When a S-on-O substitution in cassiterite (SnO₂) (neutral defects at 1e20 cm⁻³) is calculated with PBEsol (partly with r2SCAN force constants) + T-matrix and Boltzmann transport (remark: the same calculation in r2SCAN missed its lab check), the mean phonon-defect scattering rate τ⁻¹ at a frequency of 1.5 THz is 0.97 ns⁻¹, the mean phonon-defect scattering rate τ⁻¹ at a frequency of 2 THz is 4.4 ns⁻¹, the mean phonon-defect scattering rate τ⁻¹ at a frequency of 3 THz is 65 ns⁻¹, the mean phonon-defect scattering rate τ⁻¹ at a frequency of 4 THz is 57 ns⁻¹, the mean phonon-defect scattering rate τ⁻¹ at a frequency of 6 THz is 67 ns⁻¹ and the mean phonon-defect scattering rate τ⁻¹ at a frequency of 8 THz is 75 ns⁻¹. When a Br-on-O substitution in β-Ga₂O₃ (C2/m, no. 12) (1 × 10²⁰ defects per cm³ in charge state +1, on the three-coordinate oxygen site next to two octahedrally coordinated gallium atoms, excluding scattering by free carriers) is calculated with PBEsol (partly with r2SCAN force constants) + T-matrix and Boltzmann transport (remark: the same calculation in r2SCAN missed its lab check on dopants that give free carriers; the defect's scattering is probably a little low; the longest shear waves are probably too slow), the mean phonon-defect scattering rate τ⁻¹ at a frequency of 1 THz is 0.52 ns⁻¹.